At the one-shot HSE06 on r²SCAN+rVV10 orbitals and geometries level, a substrate-free film with 6 layers of cations cut parallel to (100) from a theta-phase Al$_2$O$_3$ crystal (C2/m) (indexed on a 11.8 × 2.9 × 5.6 Å cell, at +2% biaxial strain, bare) (remark: not checked against measurements) shows a surface energy (mean of both faces, relative to the equally strained crystal) of 0.77 J m-2, an energy relative to the bulk α (corundum, R-3c) phase without strain of 198.0 meV per cation and an energy of the equally strained crystal that it was cut from relative to the bulk α (corundum, R-3c) phase without strain of 61.8 meV per cation. According to DFT (r2SCAN), an O atom (bonded to 1 In, 1 Ga and 1 Zn; 3.46 Å from the defect) at an O vacancy holding two H (charge +2; as one H on metal and a hydroxyl; the missing O was bonded to 1 Ga and 2 Zn; nearest metals Ga at 1.8 Å, Zn at 2.5 Å, Zn at 2.8 Å, In at 3.1 Å and Ga at 3.7 Å) in amorphous InGaZnO4 of low density (4.75 g/cm³) (remark: such values missed their lab check; a learned potential made the glass) has a NQCC C_Q for ¹⁷O of 4.56 MHz and a quadrupolar asymmetry parameter η$_Q$ of 0.57. At the r²SCAN+rVV10 level, polar Pca2₁ Hf$_{0.5}$Zr$_{0.5}$O$_2$ containing Eu on 18.8% of cation sites together with compensating O-site vacancies on 4.69% of O sites (stress-free, one quasi-random Hf13Zr13Eu6O61 cell) (remark: the polar phase is strongly distorted; a more distorted form of the stress-free polar phase is lower) shows a Z*(Eu), mean of 4.04 e, a Z*(Hf), mean of 5.15 e, a Z*(Zr), mean of 5.24 e and a Z*(O), mean of -2.61 e. At the rev-vdW-DF2 level, CO$_2$(a) → CO(a) + O(a) on the Ru(0001) facet (remark: not checked against measurements) shows a reaction energy with each species adsorbed separately of -1.39 eV. At the DFT (r2SCAN) level, RuAl intermetallic (space group #221) (remark: not checked against measurements) shows an area-normalized bulk ballistic conductance G$_{bal}$/A along [1$\bar{1}$0] at 300 K of 1.36 ×10¹⁵ S/m². According to ωB97M-V//ωB97X-D3(BJ), gaseous RuO(N(CH3)2)F3 has a triplet energy relative to the singlet state of 26.8 kJ/mol. According to r²SCAN-D4//ωB97X-D3(BJ), the gas-phase dissociative ionization e⁻ + AlMe(NMe3) → Al(NMe3) + CH3⁺ + 2 e⁻ (remark: not checked against measurements) has a thermochemical onset at 0 K of 12.86 eV. According to ωB97M-V//ωB97X-D3(BJ), the gas-phase reaction TaF$_5$ + N$_2$H$_4$ → Ta(NH$_2$NH)F$_4$ + HF (remark: this method missed its lab check on activation energies; the saddle lies below the separated products) has a singlet TS enthalpy relative to isolated reactants (T = 298 K) of 13.0 kJ/mol.